Computed values

ordered Sr0.5Ca0.5ZrO3 (space group Pmn21, #31) | r2SCAN meta-GGA | formation energy: -3.58 eV per atom
As2 B1 K3 (space group C2/c, #15) | r2SCAN+rVV10 | volume: 30.3 Å³ per atom
Cs2 Hg3 S4 (space group Ibam, #72) | r2SCAN+rVV10 | change of the mean refractive index with pressure: 28.59 10⁻³ per GPa | largest stress-optic coefficient: 39.29 per TPa | largest acousto-optic figure of merit for longitudinal sound: 63.8 10⁻¹⁵ s³/kg | largest Brillouin figure n⁷p²/ρv: 884.2 10⁻⁹ m² s/kg
Nd2TiO2Se3 (space group Cmcm) | r2SCAN meta-GGA | volume: 21.3 Å³ per atom
As1 Ir1 Sc1 (space group Pnma, #62) | r2SCAN meta-GGA | density: 10.51 g/cm³ | energy above competing phases: 28 meV/atom | cohesive energy: 5.73 eV/atom | states at Fermi level: 0.52 per eV per atom
Ca2 H5 Ir1 (space group I4mm, #107) | r2SCAN meta-GGA | density: 4.90 g/cm³ | energy above competing phases: -59 meV/atom | cohesive energy: 3.59 eV/atom; vs experiment: Ca2 H5 Ir1 (fluorite-type metal lattice, Fm-3m): density = 4.8 g/cm³
Sr2BiVO6 (space group Cmc21) | r2SCAN meta-GGA | static dielectric constant: 11.6
Cl2 H1 Tl1 (space group I4/mcm, #140) | r2SCAN+rVV10 | formation energy: -0.93 eV per atom
As2 Sn2 Sr1 (space group P-3m1, #164) | r2SCAN with spin-orbit coupling | inversion energy by r2SCAN (negative if inverted): 0.15 eV
ZrCu2Cd (space group Fm-3m), (331) surface | r2SCAN meta-GGA | surface energy: 1.78 J/m²
BaGaSiH (space group P-3m1) | r2SCAN+D3 | calculated band gap: 0.07 eV
Hf2CuSb3 (space group P-4m2) | r2SCAN meta-GGA | density: 10.02 g/cm³ | energy above competing phases: 50 meV/atom | cohesive energy: 4.44 eV/atom | states at Fermi level: 0.49 per eV per atom
Be1 Cl4 Li2 (space group I-42m, #121) | r2SCAN meta-GGA | static dielectric constant: 4.4
Hf1 P1 S1 (space group P4/nmm, #129) | r2SCAN meta-GGA | formation energy: -1.29 eV per atom
monoclinic silver(II) oxide | r2SCAN meta-GGA | hole mass in the heaviest direction: 2.73 mₑ | holes' distance to the next band at their edge: 0.50 eV | electrons' least distance to the next band, among the states near their edge: 0.65 eV | holes' least distance to the next band, among the states near their edge: 0.00 eV | distance from the electrons' edge to the other spin's: 0.00 eV | distance from the holes' edge to the other spin's: 0.00 eV
Ba1 Ca1 Sn1 (space group Pnma, #62) | r2SCAN+rVV10 | hole mass in the heaviest direction: 3.92 mₑ | holes' distance to the next band at their edge: 0.17 eV | electrons' least distance to the next band, among the states near their edge: 0.52 eV | holes' least distance to the next band, among the states near their edge: 0.00 eV | mean mass of the heavier carrier: 0.82 mₑ | contrast between the electrons' and the holes' directions: 10.2
Be1 Cs1 H3 (space group Pnma, #62) | the Bethe-Salpeter equation (on r2SCAN's bands) | binding energy of the lowest singlet exciton by the Bethe-Salpeter equation: 0.986 eV | height of the first bright exciton above the lowest singlet: 0.000 meV | total oscillator strength of the first bright exciton: 0.95 per nm³ | best-polarised oscillator strength of the first bright exciton: 2.9 per nm³ | height of the lowest singlet exciton above the lowest triplet: 210.0 meV
Li1 Mg1 Pd1 (space group P4/nmm, #129) | r2SCAN meta-GGA | volume: 16.5 Å³ per atom
Li1 Se1 Tl1 (space group Pnma, #62) | HSE06 hybrid DFT | volume: 23.5 Å³ per atom
B1 O4 Sc1 Sr1 (space group Pnma, #62), temperature: 300 | Boltzmann equation in PET-MAD, on a structure that the potential relaxed and DFT didn't | mean lattice thermal conductivity at 300 K by the Boltzmann equation in a learned potential: 5.29 W/(m K) | lattice thermal conductivity in its best direction at 300 K by the Boltzmann equation in a learned potential: 8.99 W/(m K) | lattice thermal conductivity in its worst direction at 300 K by the Boltzmann equation in a learned potential: 3.29 W/(m K) | ratio of the best direction's lattice thermal conductivity to the worst's at 300 K by the Boltzmann equation in a learned potential: 2.73 | mean lattice thermal conductivity with one isotope of each element at 300 K by the Boltzmann equation in a learned potential: 5.38 W/(m K) | mean width of the phonons, as a share of their frequency, at 300 K by the Boltzmann equation in a learned potential: 1.8 %
LiFe2O3 (space group Immm) | r2SCAN meta-GGA | formation energy: -1.74 eV per atom
layered LiRhO2, element: Li | r2SCAN, harmonic | lowest optical phonon at Γ (negative if imaginary) by r2SCAN: 153 cm⁻¹ | highest phonon at Γ without the LO shift by r2SCAN: 523 cm⁻¹ | lowest phonon among the waves that double the cell (negative if imaginary) by r2SCAN: 60 cm⁻¹ | most imaginary phonon (negative, or 0 if there is none) by r2SCAN: 0 cm⁻¹ | top of the phonon spectrum by r2SCAN: 627 cm⁻¹ | mean phonon frequency by r2SCAN: 359 cm⁻¹
Ge2Sb2Te5 (space group P3m1) | r2SCAN+D4 | formation energy: -0.08 eV per atom; vs experiment: Ge2Sb2Te5 (layered tetradymite-like, P-3m1): formation enthalpy = -96.16 kJ/mol (298 K, silver-saturated, extrapolated from 455-505 K, EMF of galvanic cells)
Bi2Sb2Se3 (space group R-3m), temperature: 300, doping: 20 | r2SCAN meta-GGA | conductivity mass with 10²⁰ electrons per cm³ at 300 K: 0.25 mₑ | complexity factor with 10²⁰ electrons per cm³ at 300 K: 9.1 | peak power factor with electrons at 300 K for 10 fs along the best axis: 25.0 μW/(cm K²) | conductivity mass with 10²⁰ holes per cm³ at 300 K: 0.27 mₑ | complexity factor with 10²⁰ holes per cm³ at 300 K: 5.2 | peak power factor with holes at 300 K for 10 fs along the best axis: 13.5 μW/(cm K²)